{"formula": "Sc4SnBiN2", "sg": "P-6m2", "case": "(11-20) surface, 6.6 Å film", "xc": "r2SCAN+D3(BJ)", "N(E) within ~0.2 eV of EF [states/eV per atom]": 0.675}